| Compound | Case | Method | Remark | Result |
|---|---|---|---|---|
| bare Ru(0001) surface | band of the C-H stretch of CH3 bonded to N (the higher in wavenumber of 2 such; 2 modes per cell) at the reacting site before the step NMe2* → NMe* + CH3* (earlier: NMe2 is adsorbed alone), 1.0 nm² cell | r2SCAN+rVV10 | not checked against measurements | I$_{IR}$ per cell (E ⊥ surface) 52 km/mol |
| H/Si(110) (H-capped everywhere but the reacting site) | band of the antisymmetric Ge-H stretch of GeH3 bonded to Ge (one mode per cell) at the reacting site after the step Ge2H6(g) → GeH3* + GeH3* (at two bonded surface atoms (bare Si and bare Ge)), 1.3 nm² cell | PBEsol | not checked against measurements; the product may have lower forms; rough, from few k-points | integrated IR absorption intensity per cell, summed over both in-plane polarisations 180 km/mol |
| β-phase Si$_{3}$N$_{4}$ (0001) surface with areal densities of 6.0 NH$_{2}$/nm² and 6.0 NH/nm² | band of the twist of CH2 bonded to C and N (mixed with the rock of CH3 bonded to C; the lower in wavenumber of 2 such; one mode per cell) at the reacting site before the step N-Hf(NH2)(NEtMe)2* + NH3 → N-Hf(NH2)2(NEtMe)* + HNEtMe (earlier: Hf(NEtMe)4 binds at N-H and loses NEtMe as HNEtMe, then NH3 replaces the grafted group's NEtMe with NH2, releasing HNEtMe), 1.5 nm² cell | PBEsol | not checked against measurements; rough, from few k-points | integrated IR absorption intensity per cell, summed over both in-plane polarisations 3.9 km/mol |
| α-cristobalite SiO$_{2}$(101) with a single-silanol density of 4.9 nm⁻² | band of the rock of CH3 bonded to N (the 2nd highest in wavenumber of 3 such; 3 modes per cell) at the reacting site after the step Ge-O-H* + Hf(NMe2)4 → Ge-O-Hf(NMe2)3* + HNMe2 (earlier: GeCl4 binds at O-H and loses Cl as HCl, then H2O replaces the grafted group's Cl with OH, releasing HCl (three times)), 1.6 nm² cell | PBEsol | not checked against measurements; the product may have lower forms; rough, from few k-points | integrated IR absorption intensity per cell, summed over both in-plane polarisations 6.6 km/mol |
| hydroxylated α-Al$_{2}$O$_{3}$(0001) slab bearing 15.3 bridging OH per square nanometer of surface | band of the Mo-F stretch of F bonded to Mo (the higher in wavenumber of 2 such; one mode per cell) at the reacting site before the step O-H* + O-MoF5* → (O)2MoF4* + HF (earlier: MoF6 binds at O-H and loses F as HF), 1.4 nm² cell | PBEsol | not checked against measurements | I$_{IR}$ per cell (E ⊥ surface) 67 km/mol |
| (001) face of germanium (2×1 structure, rest of the surface covered with H) | band of the antisymmetric deformation of GeH3 bonded to Ge (4 modes per cell) at the reacting site after the step Ge2H6(g) → GeH3* + GeH3* (at the two atoms of one dimer (bare Ge and bare Ge)), 2.6 nm² cell | PBEsol | not checked against measurements; the product may have lower forms | I$_{IR}$ per cell (E ⊥ surface) 2.1 km/mol |
| bare Mo(110) surface | band of the antisymmetric C-H stretch of CH3 bonded to three Mo (one mode per cell) at the reacting site after the step Pt(MeCp)Me3 → Pt(MeCp)Me2* + Me*, 1.1 nm² cell | PBEsol | not checked against measurements; other bonds also changed, which the equation doesn't show; the product may have lower forms | I$_{IR}$ per cell (E ⊥ surface) 0.0 km/mol |
| a-InGaZnO$_{4}$ surface at a coverage of 6.9 OH/nm² | band of the twist of SiH2 bonded to two O (mixed with the bend of OH bonded to two Zn; one mode per cell) at the reacting site after the step O-H* + O-SiH2(NHtBu)* → (O)2SiH2* + tBuNH2 (earlier: SiH2(NHtBu)2 binds at O-H and loses NHtBu as tBuNH2), 1.2 nm² cell | rev-vdW-DF2 | not checked against measurements; one small patch, and a learned potential made the glass; the product may have lower forms | I$_{IR}$ per cell (E ⊥ surface) 0.2 km/mol |